Simulation summary

With rev-vdW-DF2, we obtain for interstitial P in the Pt(111) subsurface (2.1 P/nm², most stable site at depth ≤ 2.15 Å) a height of the phosphorus atom over the uppermost atoms of the pristine surface of -0.68 Å, a d_min(P–Pt) of 2.22 Å and a P Bader charge of 0.86 e.